Relaxed structures from a DFT study of these cases:
- interstitial Cl in TiB2 (P6/mmm)
- a neutral B vacancy in TiB2 (P6/mmm)
- Cl trapped at a vacancy of B in TiB2 (P6/mmm)
- a neutral Ti vacancy in TiB2 (P6/mmm)
- Cl trapped at a vacancy of Ti in TiB2 (P6/mmm)
- Cl migration by the interstitial mechanism in TiB2 (P6/mmm)

They can include metastable forms, forms that only their symmetry keeps from distorting, and reference structures, such as a clean host or a free molecule. Many lattices were held, and may come from another functional. Learned potentials proposed many of the starting structures, and made any amorphous part.

A supercell (128 B, 1 Cl and 64 Ti atoms), relaxed in r2SCAN:
193
Lattice="12.1089 0 0 -6.0545 10.4866 0 0 0 12.9074" pbc="T T T"
Ti -1.506 2.617 0.001
Ti 4.531 2.616 0
Ti -4.541 7.876 0
Cl 1.515 0.872 0.372
B 4.555 0.872 1.644
B 7.567 0.874 1.624
B 10.579 0.873 1.644
B 6.063 1.747 1.625
B 9.072 1.747 1.625
B -0.007 3.509 1.644
B 3.033 3.509 1.644
B 6.056 3.497 1.616
B 9.078 3.497 1.616
B -1.519 4.377 1.624
B 1.512 4.4 1.636
B 4.544 4.377 1.625
B 7.567 4.369 1.616
B -1.515 6.117 1.624
B 1.513 6.13 1.628
B 4.541 6.117 1.624
B 7.567 6.114 1.616
B -3.023 6.983 1.625
B 0.002 6.992 1.627
B 3.024 6.992 1.627
B 6.049 6.984 1.625
B -3.019 8.726 1.644
B 0.01 8.732 1.627
B 3.015 8.732 1.628
B 6.045 8.727 1.644
B -1.488 9.597 1.637
B 1.513 9.61 1.627
B 4.513 9.598 1.636
B -0.085 1.796 1.819
B 3.111 1.796 1.822
B -4.541 9.515 1.822
B 1.515 0.873 2.078
Ti 6.067 -0.001 3.244
Ti 7.567 2.623 3.235
Ti 6.055 5.243 3.235
Ti 9.079 5.242 3.235
Ti -0.006 5.255 3.243
Ti 3.032 5.255 3.243
Ti -1.507 7.854 3.244
Ti 1.513 7.865 3.233
Ti 4.532 7.854 3.243
Ti 3.014 10.485 3.243
Ti 4.574 2.64 3.263
Ti 10.56 2.641 3.262
Ti 1.512 2.675 3.291
Ti 7.568 7.825 3.263
Ti -2.982 10.46 3.292
Ti 6.007 10.46 3.291
B 7.567 4.369 4.849
B 1.513 6.122 4.849
B 0 6.992 4.848
B 3.025 6.992 4.849
B 0.004 8.736 4.849
B 3.022 8.736 4.849
B 1.513 9.611 4.848
B 1.513 0.874 4.865
B 4.552 0.875 4.863
B 7.567 0.874 4.851
B 10.583 0.875 4.862
B 6.062 1.748 4.856
B 9.073 1.748 4.856
B -0.008 1.752 4.868
B 3.034 1.752 4.87
B -0.008 3.504 4.862
B 3.034 3.504 4.862
B 6.059 3.498 4.851
B 9.076 3.498 4.851
B -1.519 4.376 4.856
B 1.513 4.383 4.861
B 4.544 4.376 4.856
B -1.515 6.117 4.851
B 4.541 6.117 4.851
B 7.567 6.111 4.851
B -3.024 6.984 4.856
B 6.05 6.984 4.856
B -3.023 8.727 4.863
B 6.05 8.727 4.862
B -4.542 9.604 4.87
B -1.503 9.606 4.862
B 4.528 9.606 4.861
Ti 6.059 0 6.455
Ti 9.076 0 6.455
Ti 1.514 2.628 6.452
Ti 4.546 2.625 6.457
Ti 7.567 2.623 6.458
Ti 10.589 2.625 6.456
Ti -0.003 5.247 6.455
Ti 3.028 5.247 6.455
Ti 6.055 5.242 6.458
Ti 9.08 5.243 6.458
Ti -1.512 7.86 6.455
Ti 1.513 7.864 6.451
Ti 4.537 7.861 6.455
Ti 7.567 7.858 6.457
Ti -3.022 10.483 6.452
Ti 6.048 10.482 6.452
B 1.513 0.874 8.043
B 4.546 0.875 8.052
B 7.567 0.875 8.055
B 10.588 0.875 8.052
B -0.004 1.749 8.052
B 3.03 1.749 8.051
B 6.058 1.75 8.059
B 9.077 1.75 8.059
B -0.005 3.5 8.052
B 3.031 3.5 8.052
B 6.057 3.497 8.062
B 9.078 3.497 8.062
B -1.518 4.372 8.059
B 1.512 4.373 8.05
B 4.544 4.372 8.059
B 7.568 4.369 8.063
B -1.516 6.116 8.055
B 1.513 6.118 8.056
B 4.542 6.116 8.055
B 7.568 6.113 8.062
B -3.028 6.986 8.059
B 0.001 6.992 8.055
B 3.025 6.992 8.055
B 6.054 6.986 8.059
B -3.026 8.733 8.052
B 0.001 8.738 8.055
B 3.026 8.738 8.056
B 6.052 8.733 8.052
B -4.542 9.609 8.051
B -1.511 9.61 8.05
B 1.513 9.611 8.055
B 4.536 9.611 8.05
Ti 1.513 2.637 9.636
Ti -3.015 10.479 9.637
Ti 6.04 10.479 9.636
Ti 6.068 0.001 9.654
Ti 9.067 0.001 9.653
Ti 4.551 2.627 9.658
Ti 7.567 2.624 9.673
Ti 10.584 2.628 9.658
Ti 6.056 5.242 9.673
Ti 9.079 5.242 9.673
Ti -0.009 5.255 9.653
Ti 3.034 5.254 9.654
Ti -1.508 7.852 9.654
Ti 1.513 7.865 9.66
Ti 4.535 7.852 9.654
Ti 7.567 7.853 9.658
B 1.512 0.874 11.04
B 4.566 0.875 11.248
B 10.568 0.874 11.248
B -0.02 1.759 11.226
B 3.045 1.758 11.226
B -0.015 3.518 11.248
B 3.04 3.517 11.249
B 1.513 4.413 11.208
B -3.015 8.716 11.248
B 6.042 8.716 11.248
B -4.542 9.591 11.226
B -1.475 9.59 11.207
B 4.501 9.59 11.208
B 7.567 0.875 11.275
B 6.063 1.75 11.279
B 9.071 1.75 11.279
B 6.055 3.496 11.288
B 9.079 3.496 11.288
B -1.521 4.376 11.279
B 4.546 4.376 11.279
B 7.567 4.369 11.292
B -1.516 6.116 11.275
B 1.513 6.135 11.264
B 4.541 6.116 11.275
B 7.567 6.115 11.288
B -3.026 6.982 11.279
B 0.001 6.992 11.271
B 3.025 6.992 11.271
B 6.051 6.982 11.279
B 0.016 8.729 11.265
B 3.011 8.729 11.264
B 1.513 9.611 11.271
Ti 1.51 2.933 12.815
Ti -2.755 10.329 12.814
Ti 5.782 10.333 12.815
Ti 7.567 2.621 12.906
Ti -3.028 5.244 12.906
Ti 6.055 5.242 12.906
Ti -0.013 5.269 12.902
Ti 3.037 5.268 12.902
Ti -1.497 7.841 12.903
Ti 4.524 7.843 12.902
Ti 1.513 7.865 12.902
Ti 0.028 10.483 12.903
Ti 2.998 10.484 12.902

A supercell (128 B, 1 Cl and 64 Ti atoms), relaxed in r2SCAN:
193
Lattice="12.1089 0 0 -6.0545 10.4866 0 0 0 12.9074" pbc="T T T"
B 1.883 0.66 1.335
B -0.371 1.961 1.334
B 4.605 0.863 1.599
B 7.551 0.872 1.608
B 10.469 0.875 1.552
B 3.152 1.746 1.552
B 6.07 1.749 1.608
B 9.016 1.758 1.598
B 3.03 3.486 1.598
B 6.052 3.498 1.61
B 9.057 3.509 1.601
B -0.065 3.604 1.552
B -1.556 4.42 1.598
B 1.504 4.367 1.598
B 4.54 4.372 1.607
B 7.556 4.376 1.611
B -1.521 6.132 1.608
B 1.516 6.118 1.607
B 4.542 6.116 1.605
B 7.564 6.117 1.61
B -3.021 6.976 1.608
B 0.003 6.991 1.61
B 3.025 6.992 1.605
B 6.051 6.99 1.607
B -2.986 8.688 1.599
B 0.011 8.732 1.611
B 3.027 8.735 1.607
B 6.063 8.741 1.598
B -4.477 9.504 1.552
B -1.49 9.599 1.602
B 1.515 9.61 1.61
B 4.537 9.622 1.598
Cl 0.755 1.311 2.353
Ti 4.554 2.623 3.236
Ti 7.554 2.626 3.232
Ti 10.544 2.651 3.236
Ti 6.052 5.244 3.233
Ti -0.006 5.255 3.236
Ti 3.039 5.265 3.243
Ti 9.07 5.252 3.232
Ti 4.528 7.843 3.243
Ti -1.504 7.856 3.232
Ti 1.515 7.864 3.233
Ti 7.572 7.852 3.236
Ti -2.977 10.457 3.237
Ti 0.013 10.482 3.232
Ti 3.013 10.484 3.236
Ti 1.661 2.878 3.431
Ti 5.906 10.23 3.431
B 9.078 3.497 4.845
B -1.511 9.61 4.845
B 1.519 0.87 4.893
B 4.549 0.875 4.854
B 7.565 0.874 4.851
B 10.579 0.871 4.879
B 6.057 1.748 4.851
B 9.072 1.746 4.854
B -0.006 1.751 4.894
B 3.043 1.75 4.88
B -0.006 3.511 4.879
B 3.071 3.526 4.932
B 6.062 3.497 4.854
B -1.517 4.378 4.854
B 1.517 4.423 4.932
B 4.562 4.38 4.874
B 7.569 4.368 4.851
B -1.515 6.119 4.851
B 1.511 6.141 4.874
B 4.543 6.116 4.87
B 7.57 6.109 4.854
B -3.026 6.988 4.851
B -0.003 6.998 4.854
B 3.024 6.992 4.87
B 6.056 6.967 4.874
B -3.024 8.73 4.854
B -0.002 8.74 4.851
B 3.005 8.728 4.874
B 6.05 8.685 4.932
B -4.536 9.597 4.88
B 1.505 9.611 4.854
B 4.496 9.582 4.932
Ti 6.053 0 6.46
Ti 1.517 2.628 6.48
Ti 4.553 2.623 6.473
Ti 7.568 2.621 6.46
Ti 10.589 2.625 6.465
Ti -3.027 5.242 6.46
Ti 6.059 5.24 6.468
Ti -0.005 5.255 6.473
Ti 3.036 5.26 6.493
Ti 4.531 7.848 6.493
Ti -1.515 7.865 6.46
Ti 1.508 7.867 6.468
Ti 7.572 7.853 6.473
Ti -3.022 10.483 6.465
Ti 3.014 10.485 6.473
Ti 6.05 10.48 6.48
B 1.514 0.873 8.073
B 4.543 0.873 8.067
B 7.566 0.874 8.07
B 10.592 0.873 8.073
B -0.002 1.748 8.073
B 3.029 1.748 8.073
B 6.055 1.747 8.07
B 9.078 1.748 8.067
B -0.002 3.498 8.073
B 3.029 3.498 8.08
B 6.056 3.496 8.072
B 9.079 3.496 8.065
B -1.517 4.371 8.067
B 1.513 4.373 8.08
B 4.543 4.37 8.078
B 7.568 4.369 8.069
B -1.515 6.118 8.07
B 1.512 6.119 8.078
B 4.542 6.116 8.086
B 7.568 6.115 8.072
B -3.027 6.99 8.07
B -0.001 6.993 8.072
B 3.024 6.992 8.086
B 6.055 6.989 8.078
B -3.026 8.736 8.067
B -0.001 8.739 8.069
B 3.024 8.738 8.078
B 6.054 8.735 8.08
B -4.54 9.61 8.073
B -1.512 9.611 8.065
B 1.511 9.612 8.072
B 4.537 9.61 8.08
Ti 9.079 -0.001 9.676
Ti 1.515 2.625 9.676
Ti 4.542 2.622 9.676
Ti 7.56 2.623 9.669
Ti 10.589 2.625 9.67
Ti -0.001 5.245 9.676
Ti 3.027 5.244 9.686
Ti 6.053 5.244 9.679
Ti 9.076 5.248 9.669
Ti -1.509 7.86 9.669
Ti 1.514 7.864 9.679
Ti 4.54 7.864 9.686
Ti 7.568 7.863 9.676
Ti -3.022 10.483 9.67
Ti 0.006 10.484 9.669
Ti 6.052 10.483 9.676
B 1.518 0.871 11.263
B 4.559 0.872 11.26
B 7.563 0.873 11.273
B 10.585 0.877 11.272
B 3.036 1.744 11.272
B 6.058 1.748 11.273
B 9.062 1.749 11.26
B -0.006 1.75 11.263
B -0.008 3.502 11.272
B 3.029 3.496 11.283
B 6.052 3.498 11.28
B 9.059 3.508 11.254
B -1.525 4.385 11.26
B 1.512 4.372 11.283
B 4.539 4.373 11.286
B 7.556 4.376 11.277
B -1.516 6.121 11.273
B 1.516 6.118 11.286
B 4.54 6.117 11.292
B 7.564 6.117 11.28
B -3.026 6.987 11.273
B 0.003 6.99 11.28
B 3.027 6.991 11.292
B 6.05 6.99 11.286
B -3.017 8.723 11.26
B 0.01 8.732 11.277
B 3.027 8.735 11.286
B 6.055 8.736 11.283
B -4.534 9.606 11.272
B -1.493 9.6 11.254
B 1.515 9.61 11.28
B 4.537 9.612 11.283
Ti 1.522 2.637 12.847
Ti 10.499 2.677 12.809
Ti -2.933 10.431 12.809
Ti 6.045 10.471 12.847
Ti 4.57 2.624 12.885
Ti 7.552 2.628 12.89
Ti 3.028 5.245 12.902
Ti 6.051 5.245 12.901
Ti -0.013 5.27 12.885
Ti 9.068 5.253 12.89
Ti 7.58 7.838 12.885
Ti -1.501 7.855 12.89
Ti 1.515 7.863 12.901
Ti 4.539 7.863 12.902
Ti 0.014 10.48 12.89
Ti 2.997 10.484 12.885

A supercell (128 B, 1 Cl and 64 Ti atoms), relaxed in r2SCAN:
193
Lattice="12.1089 0 0 -6.0545 10.4866 0 0 0 12.9074" pbc="T T T"
B 2.105 0.697 1.626
Cl 0.486 0.839 1.595
B 4.613 0.87 1.614
B 7.539 0.881 1.613
B 10.399 0.959 1.616
B 3.193 1.819 1.613
B 6.071 1.76 1.614
B 8.973 1.788 1.614
B -0.447 2.17 1.626
B 3.044 3.522 1.614
B 6.055 3.51 1.613
B 9.05 3.53 1.614
B -0.021 3.673 1.613
B -1.552 4.43 1.614
B 1.529 4.397 1.614
B 4.551 4.391 1.613
B 7.555 4.391 1.614
B -1.511 6.137 1.614
B 1.528 6.137 1.613
B 4.549 6.134 1.613
B 7.57 6.128 1.613
B -3.006 6.968 1.613
B 0.013 6.999 1.613
B 3.039 7.007 1.613
B 6.062 7.008 1.613
B -2.937 8.664 1.614
B 0.026 8.738 1.613
B 3.039 8.754 1.613
B 6.087 8.756 1.612
B -4.367 9.485 1.616
B -1.468 9.602 1.614
B 1.523 9.62 1.613
B 4.54 9.649 1.612
Ti 6.071 0 3.244
Ti 9.058 0.014 3.245
Ti 4.571 2.635 3.247
Ti 7.549 2.638 3.245
Ti -3.034 5.257 3.244
Ti -0.003 5.276 3.247
Ti 3.035 5.255 3.232
Ti 6.056 5.255 3.233
Ti -4.516 7.851 3.245
Ti -1.489 7.856 3.245
Ti 1.524 7.872 3.233
Ti 4.546 7.873 3.241
Ti 1.532 2.652 3.259
Ti 10.503 2.68 3.317
Ti -2.93 10.436 3.317
Ti 5.993 10.38 3.454
B 3.029 3.496 4.846
B 1.514 4.371 4.846
B 4.54 4.373 4.849
B 1.519 6.118 4.849
B 1.52 0.867 4.858
B 4.559 0.876 4.87
B 7.562 0.876 4.862
B 10.574 0.875 4.887
B -0.009 1.749 4.858
B 3.036 1.745 4.851
B 6.057 1.752 4.861
B 9.062 1.751 4.876
B -0.006 3.501 4.851
B 6.053 3.502 4.854
B 9.064 3.508 4.874
B -1.52 4.386 4.87
B 7.559 4.377 4.858
B -1.511 6.121 4.861
B 4.54 6.116 4.85
B 7.569 6.117 4.856
B -3.022 6.986 4.862
B 0.008 6.992 4.854
B 3.027 6.989 4.85
B 6.053 6.98 4.864
B -3.014 8.723 4.876
B 0.012 8.734 4.858
B 3.019 8.732 4.864
B 6.055 8.705 4.901
B -4.529 9.595 4.887
B -1.493 9.603 4.874
B 1.514 9.613 4.856
B 4.511 9.596 4.901
Ti 1.513 2.62 6.454
Ti 4.54 2.623 6.46
Ti 7.561 2.625 6.466
Ti 10.591 2.627 6.465
Ti 0.002 5.243 6.46
Ti 3.024 5.237 6.456
Ti 6.049 5.241 6.461
Ti 9.079 5.245 6.465
Ti 4.532 7.848 6.47
Ti -1.506 7.86 6.466
Ti 1.515 7.859 6.461
Ti 7.574 7.852 6.47
Ti -3.019 10.485 6.465
Ti 0.004 10.485 6.465
Ti 3.014 10.485 6.47
Ti 6.054 10.485 6.471
B 1.515 0.872 8.067
B 4.542 0.873 8.067
B 7.564 0.874 8.067
B 10.591 0.873 8.066
B -0.002 1.748 8.067
B 3.027 1.746 8.067
B 6.051 1.748 8.067
B 9.077 1.749 8.067
B -0.001 3.494 8.067
B 3.025 3.491 8.067
B 6.051 3.495 8.067
B 9.079 3.496 8.067
B -1.515 4.37 8.067
B 1.512 4.365 8.067
B 4.536 4.365 8.067
B 7.565 4.369 8.067
B -1.511 6.114 8.067
B 1.513 6.111 8.067
B 4.538 6.109 8.066
B 7.567 6.112 8.067
B -3.025 6.987 8.067
B 0.002 6.987 8.067
B 3.023 6.984 8.066
B 6.052 6.984 8.066
B -3.023 8.735 8.067
B 0.002 8.735 8.067
B 3.023 8.733 8.066
B 6.053 8.732 8.066
B -4.539 9.608 8.067
B -1.511 9.61 8.067
B 1.51 9.609 8.067
B 4.536 9.608 8.066
Ti 1.513 2.619 9.681
Ti 4.54 2.622 9.675
Ti 7.561 2.625 9.669
Ti 10.591 2.627 9.67
Ti 0.002 5.242 9.675
Ti 3.024 5.236 9.677
Ti 6.049 5.24 9.673
Ti 9.079 5.245 9.669
Ti 4.53 7.846 9.661
Ti -1.507 7.86 9.669
Ti 1.514 7.858 9.673
Ti 7.574 7.851 9.663
Ti -3.02 10.485 9.67
Ti 0.003 10.485 9.669
Ti 3.013 10.484 9.663
Ti 6.054 10.484 9.661
B 10.572 0.874 11.244
B 6.054 8.7 11.226
B -4.529 9.592 11.244
B 4.507 9.593 11.226
B 1.52 0.865 11.277
B 4.558 0.875 11.266
B 7.561 0.875 11.273
B -0.01 1.748 11.277
B 3.035 1.743 11.284
B 6.056 1.751 11.274
B 9.061 1.75 11.259
B -0.007 3.499 11.284
B 3.029 3.495 11.289
B 6.052 3.501 11.28
B 9.064 3.507 11.263
B -1.52 4.384 11.266
B 1.513 4.37 11.289
B 4.539 4.372 11.285
B 7.559 4.376 11.277
B -1.511 6.12 11.274
B 1.518 6.117 11.285
B 4.539 6.114 11.283
B 7.569 6.116 11.278
B -3.022 6.986 11.273
B 0.007 6.992 11.28
B 3.026 6.988 11.283
B 6.053 6.977 11.268
B -3.014 8.722 11.259
B 0.011 8.734 11.277
B 3.017 8.73 11.268
B -1.494 9.603 11.263
B 1.513 9.612 11.278
Ti 5.986 10.369 12.662
Ti 10.506 2.678 12.824
Ti -2.933 10.437 12.824
Ti 6.07 0 12.891
Ti 9.058 0.014 12.889
Ti 4.571 2.635 12.887
Ti 7.549 2.638 12.89
Ti 1.532 2.652 12.877
Ti -3.034 5.256 12.891
Ti -0.003 5.275 12.887
Ti 3.034 5.254 12.902
Ti 6.056 5.255 12.901
Ti -4.516 7.851 12.889
Ti -1.489 7.856 12.89
Ti 1.524 7.871 12.901
Ti 4.545 7.871 12.891

A supercell (128 B, 1 Cl and 64 Ti atoms), relaxed in r2SCAN:
193
Lattice="12.1089 0 0 -6.0545 10.4866 0 0 0 12.9074" pbc="T T T"
Ti 4.571 2.636 0.014
Ti 7.572 2.618 0.004
Ti 1.712 2.923 0.032
Ti -3.023 5.241 0.004
Ti 6.062 5.239 0.006
Ti 0.009 5.284 0.019
Ti 3.052 5.274 0.011
Ti 4.526 7.827 0.011
Ti 7.571 7.831 0.014
Ti -1.508 7.855 0.012
Ti 1.515 7.864 0.008
Ti 5.891 10.164 0.031
Ti 0.011 10.486 0.012
Ti 2.996 10.457 0.02
B 1.105 1.109 0.145
Ti -2.969 10.453 0.062
B 0.058 1.714 1.48
B 10.603 0.84 1.622
B 4.57 0.878 1.641
B 7.576 0.871 1.628
B 6.075 1.747 1.628
B 9.097 1.736 1.613
B 0.033 3.505 1.622
B 6.072 3.495 1.629
B 9.092 3.489 1.618
B -1.496 4.361 1.612
B 4.569 4.379 1.643
B 7.582 4.361 1.621
B -1.508 6.111 1.628
B 1.524 6.137 1.645
B 4.55 6.112 1.641
B 7.577 6.102 1.629
B -3.017 6.973 1.628
B 0.003 6.996 1.63
B 3.03 6.989 1.643
B 6.059 6.962 1.643
B -3.017 8.711 1.641
B 0.001 8.738 1.629
B 3.014 8.719 1.645
B -1.505 9.607 1.634
B 1.51 9.607 1.63
B 1.581 0.835 1.706
B 3.09 1.776 1.684
B 3.07 3.523 1.677
B 1.532 4.413 1.678
B 6.052 8.687 1.677
B -4.534 9.544 1.683
B 4.511 9.575 1.678
Ti -1.498 2.612 3.211
Ti 1.528 2.628 3.238
Ti 4.564 2.626 3.248
Ti 7.582 2.617 3.228
Ti -3.016 5.233 3.228
Ti 0.005 5.242 3.238
Ti 6.064 5.237 3.239
Ti 7.575 7.842 3.248
Ti -1.51 7.859 3.239
Ti 1.513 7.865 3.243
Ti -3.015 10.479 3.24
Ti 0.006 10.485 3.239
Ti 3.03 10.482 3.239
Ti 6.056 10.47 3.238
Ti 3.04 5.253 3.257
Ti 4.539 7.849 3.258
B 1.517 0.871 4.844
B 4.545 0.873 4.849
B 7.569 0.872 4.844
B 10.597 0.871 4.841
B 0.003 1.745 4.829
B 3.031 1.747 4.85
B 6.059 1.746 4.844
B 9.085 1.746 4.832
B 0.003 3.494 4.841
B 3.031 3.495 4.849
B 6.059 3.495 4.845
B 9.086 3.493 4.831
B -1.511 4.366 4.832
B 1.516 4.37 4.848
B 7.573 4.366 4.839
B -1.512 6.116 4.844
B 1.514 6.118 4.848
B 7.571 6.113 4.845
B -3.024 6.987 4.844
B 0 6.992 4.846
B -3.025 8.735 4.849
B 0 8.738 4.849
B 3.026 8.737 4.848
B 6.056 8.735 4.849
B -4.539 9.61 4.849
B -1.512 9.611 4.847
B 1.512 9.612 4.846
B 4.541 9.61 4.848
B 4.545 4.369 4.851
B 4.544 6.115 4.852
B 3.027 6.991 4.851
B 6.057 6.988 4.851
Ti 7.557 2.622 6.441
Ti 10.589 2.625 6.438
Ti -0.002 5.248 6.446
Ti -3.033 5.252 6.441
Ti 3.021 10.486 6.446
Ti 3.022 0.003 6.462
Ti 6.047 0.001 6.456
Ti 12.107 0 6.45
Ti 1.512 2.623 6.45
Ti 4.538 2.62 6.454
Ti 3.026 5.245 6.453
Ti 6.054 5.243 6.45
Ti -4.542 7.867 6.454
Ti -1.519 7.87 6.456
Ti 1.507 7.868 6.452
Ti 4.538 7.865 6.454
B 10.583 0.878 8.042
B -0.014 1.755 8.017
B 9.055 1.752 8.029
B -0.01 3.504 8.041
B 3.029 3.503 8.048
B 9.044 3.517 8.005
B -1.531 4.39 8.028
B 7.551 4.379 8.045
B 6.048 8.733 8.048
B 1.501 0.881 8.074
B 4.53 0.876 8.073
B 7.549 0.876 8.051
B 6.043 1.748 8.058
B 3.022 1.752 8.065
B 6.046 3.497 8.055
B 1.51 4.378 8.051
B 4.54 4.373 8.055
B -1.525 6.132 8.051
B 1.511 6.125 8.052
B 4.54 6.117 8.053
B 7.562 6.123 8.055
B -3.034 7 8.058
B -0.008 7.001 8.056
B 3.022 6.994 8.052
B 6.051 6.99 8.055
B -3.035 8.746 8.073
B -0.011 8.745 8.064
B 3.019 8.737 8.052
B -4.548 9.615 8.065
B -1.525 9.619 8.072
B 1.5 9.614 8.056
B 4.532 9.612 8.051
Ti 10.466 2.696 9.55
Ti 3.005 0.012 9.721
Ti 6.041 0.003 9.678
Ti 4.543 2.626 9.677
Ti 7.555 2.626 9.662
Ti 1.555 2.661 9.654
Ti 6.056 5.242 9.67
Ti -0.008 5.282 9.65
Ti 3.038 5.26 9.653
Ti 9.071 5.252 9.662
Ti 4.531 7.846 9.653
Ti -1.524 7.874 9.678
Ti 1.505 7.869 9.667
Ti 7.565 7.86 9.677
Ti 6.041 10.432 9.655
Ti 2.989 10.473 9.65
Cl -0.23 1.879 11.011
B 1.564 4.436 11.243
B 4.507 9.534 11.243
B 10.359 0.699 11.297
B 4.559 0.878 11.307
B 7.54 0.869 11.287
B 6.054 1.749 11.293
B 9.031 1.742 11.274
B 3.072 1.779 11.286
B 3.072 3.528 11.259
B 6.064 3.497 11.29
B 9.08 3.495 11.289
B 0.033 3.785 11.296
B -1.534 4.415 11.274
B 4.565 4.383 11.28
B 7.572 4.367 11.289
B -1.523 6.143 11.287
B 4.545 6.114 11.281
B 7.571 6.107 11.29
B 1.523 6.154 11.276
B -3.029 6.99 11.293
B -0.004 7.007 11.288
B 3.028 6.99 11.276
B 6.054 6.963 11.28
B -3.022 8.72 11.307
B -0.008 8.743 11.294
B 2.999 8.711 11.276
B 6.048 8.683 11.259
B -4.546 9.558 11.286
B -1.517 9.614 11.305
B 1.497 9.607 11.288
B 1.673 0.781 11.509
Ti 10.577 2.631 12.905

A supercell (127 B, 1 Cl and 64 Ti atoms), relaxed in r2SCAN:
192
Lattice="12.1089 0 0 -6.0545 10.4866 0 0 0 12.9074" pbc="T T T"
Cl 1.517 0.871 1.614
B 4.585 0.861 1.613
B 7.567 0.872 1.613
B 10.549 0.862 1.613
B 6.076 1.752 1.613
B 9.058 1.752 1.613
B -0.234 1.883 1.613
B 3.26 1.883 1.613
B -0.013 3.541 1.613
B 3.038 3.541 1.614
B 6.061 3.499 1.613
B 9.074 3.5 1.613
B -1.529 4.388 1.613
B 1.512 4.387 1.613
B 4.555 4.387 1.613
B 7.567 4.37 1.613
B -1.513 6.118 1.613
B 1.513 6.124 1.613
B 4.539 6.118 1.613
B 7.568 6.11 1.613
B -3.02 6.97 1.613
B 0 6.992 1.613
B 3.026 6.992 1.613
B 6.046 6.97 1.613
B -2.994 8.706 1.613
B 0.006 8.735 1.613
B 3.021 8.736 1.613
B 6.02 8.706 1.613
B -4.542 9.343 1.612
B -1.498 9.604 1.613
B 1.513 9.612 1.613
B 4.524 9.604 1.613
Ti 4.561 2.634 3.243
Ti 7.567 2.623 3.231
Ti 10.573 2.634 3.241
Ti 1.512 2.663 3.238
Ti -0.001 5.25 3.232
Ti 3.028 5.25 3.233
Ti 6.054 5.243 3.232
Ti 9.08 5.243 3.231
Ti 7.568 7.842 3.242
Ti -1.509 7.861 3.231
Ti 1.513 7.865 3.23
Ti 4.536 7.861 3.233
Ti -2.991 10.465 3.238
Ti 0.006 10.484 3.231
Ti 3.021 10.484 3.231
Ti 6.018 10.467 3.237
B 4.544 0.873 4.846
B 7.568 0.874 4.846
B 10.592 0.873 4.847
B 0 1.748 4.848
B 3.025 1.747 4.85
B 6.058 1.747 4.848
B 9.077 1.747 4.847
B -0.001 3.499 4.847
B 3.028 3.498 4.847
B 6.056 3.497 4.846
B 9.079 3.497 4.847
B -1.516 4.374 4.847
B 4.541 4.374 4.848
B 7.568 4.37 4.845
B -1.514 6.117 4.846
B 1.513 6.121 4.846
B 4.54 6.117 4.847
B 7.568 6.115 4.846
B -3.025 6.988 4.848
B 0.001 6.992 4.846
B 3.026 6.992 4.846
B 6.051 6.989 4.848
B -3.025 8.737 4.846
B 0.003 8.737 4.845
B 3.024 8.737 4.846
B 6.052 8.737 4.847
B -4.541 9.615 4.85
B 1.513 9.611 4.846
B 1.514 0.874 4.857
B 1.513 4.378 4.852
B -1.507 9.609 4.853
B 4.533 9.609 4.852
Ti 0 0.001 6.454
Ti 3.027 0 6.453
Ti 6.055 0 6.455
Ti 9.081 0 6.455
Ti -1.514 2.622 6.455
Ti 1.513 2.621 6.453
Ti 4.54 2.621 6.455
Ti 7.567 2.621 6.455
Ti -3.027 5.244 6.455
Ti -0.001 5.244 6.455
Ti 3.027 5.243 6.455
Ti 6.053 5.244 6.456
Ti -4.541 7.866 6.455
Ti -1.513 7.865 6.455
Ti 1.514 7.865 6.455
Ti 4.541 7.865 6.454
B 1.514 0.874 8.067
B 4.541 0.873 8.067
B 7.568 0.873 8.067
B 10.595 0.874 8.067
B -0.002 1.748 8.067
B 3.027 1.748 8.067
B 6.054 1.748 8.067
B 9.081 1.748 8.067
B 0 3.496 8.067
B 3.027 3.495 8.067
B 6.054 3.495 8.067
B 9.081 3.496 8.067
B -1.514 4.37 8.067
B 1.512 4.37 8.067
B 4.54 4.37 8.067
B 7.567 4.37 8.067
B -1.513 6.118 8.067
B 1.513 6.117 8.067
B 4.54 6.118 8.067
B 7.568 6.117 8.067
B -3.027 6.991 8.067
B 0 6.991 8.067
B 3.026 6.991 8.067
B 6.053 6.992 8.067
B -3.027 8.739 8.067
B 0 8.739 8.067
B 3.027 8.739 8.067
B 6.055 8.739 8.067
B -4.542 9.613 8.067
B -1.514 9.613 8.067
B 1.514 9.612 8.067
B 4.54 9.613 8.067
Ti 0 0.001 9.681
Ti 3.027 0 9.681
Ti 6.055 0 9.679
Ti 9.081 0 9.679
Ti -1.514 2.622 9.679
Ti 1.513 2.621 9.681
Ti 4.539 2.621 9.678
Ti 7.567 2.621 9.678
Ti -3.027 5.244 9.678
Ti -0.001 5.244 9.679
Ti 3.027 5.243 9.679
Ti 6.053 5.244 9.678
Ti -4.541 7.866 9.678
Ti -1.513 7.864 9.679
Ti 1.514 7.864 9.679
Ti 4.541 7.865 9.679
B 1.513 0.874 11.277
B 4.544 0.873 11.288
B 7.568 0.873 11.288
B 10.592 0.873 11.287
B 0 1.747 11.286
B 3.025 1.747 11.284
B 6.058 1.747 11.286
B 9.077 1.747 11.287
B -0.001 3.498 11.287
B 3.028 3.498 11.287
B 6.056 3.497 11.288
B 9.079 3.497 11.287
B -1.516 4.373 11.287
B 1.513 4.377 11.282
B 4.541 4.373 11.285
B 7.568 4.369 11.288
B -1.514 6.117 11.288
B 1.513 6.12 11.288
B 4.54 6.117 11.287
B 7.568 6.115 11.288
B -3.025 6.988 11.286
B 0.001 6.992 11.287
B 3.026 6.992 11.287
B 6.051 6.988 11.285
B -3.025 8.736 11.288
B 0.003 8.737 11.289
B 3.024 8.737 11.288
B 6.052 8.737 11.287
B -4.542 9.614 11.284
B -1.507 9.609 11.28
B 1.513 9.611 11.287
B 4.533 9.609 11.282
Ti 4.561 2.633 12.891
Ti 7.567 2.623 12.903
Ti 10.574 2.634 12.893
Ti 1.512 2.663 12.897
Ti -0.001 5.25 12.902
Ti 3.028 5.25 12.901
Ti 6.054 5.243 12.902
Ti 9.08 5.243 12.903
Ti 7.568 7.841 12.891
Ti -1.508 7.861 12.903
Ti 1.513 7.865 12.903
Ti 4.535 7.861 12.901
Ti -2.991 10.465 12.896
Ti 0.006 10.484 12.903
Ti 3.021 10.484 12.902
Ti 6.018 10.466 12.896
